formula, case, theory, remark, result
"amorphous SiO2 of ordinary density, built by bond switching", "one HF molecule, at one cell's bottleneck, in a ring of 8 Si and 8 O atoms, centred 1.98 Å from the nearest atom of the undisturbed glass, closest contact H to O 1.60 Å", r2SCAN+rVV10, not checked against measurements; the glass is a bond-switching model, "overall permeation barrier along the optimal minimum-energy path (MEP) through the glass, referenced to the isolated gas species 0.07 eV; migration barrier from the lowest-energy site to the highest saddle point on the most favorable path through the glass 0.67 eV; ZPE correction to the activation energy of permeation 0.08 eV"
non-crystalline GeS2, "one CO2 molecule, one amorphous cell, at the diffusion path's bottleneck, nearest atom 2.67 Å from its center in the gas-free matrix, minimum penetrant–matrix distance C–S 2.88 Å", r2SCAN+rVV10, not checked against measurements; a learned potential made the glass, "overall permeation barrier along the optimal minimum-energy path (MEP) through the glass, referenced to the isolated gas species 0.28 eV; migration barrier from the lowest-energy site to the highest saddle point on the most favorable path through the glass 0.58 eV; ZPE correction to the activation energy of permeation 0.03 eV"
amorphous Y2Si2O7, "one He atom, at one cell's bottleneck, in a ring of 2 Y, 2 Si and 4 O atoms, centred 1.42 Å from the nearest atom of the undisturbed glass, closest contact He to O 2.04 Å", r2SCAN+rVV10, not checked against measurements; a learned potential made the glass; bonds of the glass change, "overall permeation barrier along the optimal minimum-energy path (MEP) through the glass, referenced to the isolated gas species 1.37 eV; migration barrier from the lowest-energy site to the highest saddle point on the most favorable path through the glass 1.34 eV; ZPE correction to the activation energy of permeation 0.07 eV"
non-crystalline InGaZnO4, "one N2 molecule, at one cell's bottleneck, in a ring of 4 In, 2 Zn and 6 O atoms, centred 1.84 Å from the nearest atom of the undisturbed glass, closest contact N to Zn 2.06 Å", r2SCAN+rVV10, not checked against measurements; a learned potential made the glass; bonds of the glass change; a lower path may be missing, "overall permeation barrier along the optimal minimum-energy path (MEP) through the glass, referenced to the isolated gas species 3.77 eV; migration barrier from the lowest-energy site to the highest saddle point on the most favorable path through the glass 2.77 eV; ZPE correction to the activation energy of permeation 0.07 eV"
amorphous CaMgSi2O6, "one He atom, at one cell's bottleneck, in a ring of 1 Ca, 2 Mg, 3 Si and 6 O atoms, centred 1.65 Å from the nearest atom of the undisturbed glass, closest contact He to Ca 2.12 Å", r2SCAN on r2SCAN+rVV10 geometries, not checked against measurements; a learned potential made the glass; bonds of the glass change, "overall permeation barrier along the optimal minimum-energy path (MEP) through the glass, referenced to the isolated gas species 0.87 eV; migration barrier from the lowest-energy site to the highest saddle point on the most favorable path through the glass 0.81 eV"